F-covered α-cristobalite SiO$_2$(101), 4.9 F per nm², etch step (*O)2SiF2 + Cl(g) → (*O)SiClF2 + *O• (Cl• breaking the Si-O back bond, from the Si side; once the site has reacted with 1 HF), 1.63 nm^2 surface supercell by transition-state theory on HSE06-D3(BJ)//r2SCAN+rVV10 (remark: this method missed its lab check on barriers; semilocal DFT tends to lower or remove radicals' barriers; without the halogen atom's spin-orbit coupling) => log10 of the reaction rate per free site (s⁻¹) from the gas at 1 Torr and 25 °C -20.5, log10 of the reaction rate per free site (s⁻¹) from the gas at 1 Torr and 250 °C -9.8, log10 of the reaction rate per free site (s⁻¹) from the gas at 1 Torr and 600 °C -4.0